Calculations on an O atom (bonded to 2 Ga and 1 Zn at 1.81 to 1.88 Å) in a-InGaZnO4 at a low density of 4.75 g/cm³ (melt-quench model no. 2, without defects) with LAK on r2SCAN geometries (remark: such values missed their lab check; a learned potential made the glass) yield a C_Q(¹⁷O) of 5.83 MHz.